Simulation summary

Within HSE06, N(O)-Si(Zr) in baddeleyite (ZrO2) (charge 0, spin 1/2, on the O site with 4 Zr at a mean 2.21 Å, about C1 symmetry, nucleus: Zr with 6 O at 2.03 to 2.26 Å and 1 N at 2.46 Å, 2.46 Å from the atom with the most spin) (remark: this charge is never the stable one; the isotropic part is numerically unsure by about 3 MHz; the isotropic part lacks core polarization) is found to have an isotropic component of the ⁹¹Zr hyperfine tensor of -3.83 MHz.